First-principles data

compound, symmetry, system, theory, result
Zn₃P₂O₈, "C2/c, monoclinic", uniaxial strain ∥ [010]: +2.4%, PBE, longest distance from Zn to its first shell of neighbours 2.036 Å; mean transverse strain -1.025 %
ordered Mg₀.₄Zn₀.₆O, "Imm2, orthorhombic", (010) plane strained biaxially by -0.5%, PBEsol, longest distance from Zn to its first shell of neighbours 1.980 Å; strain normal to the (010) plane 0.471 %